Calculated properties

Crystal	Symmetry	Method	Total magnetic moment per atom [μB/atom]
Ge4H9Br7	P1	r2SCAN+D4	0.00